## Na2AgRuF8 [Cmmm]
r2SCAN meta-GGA results
cell volume per atom: 14.3 Å3/atom

## SrPt2Ga2 [P4/nmm]
r2SCAN meta-GGA results
Pt–Ga nearest-neighbor distance: 2.52 Å
Sr–Pt nearest-neighbor distance: 3.33 Å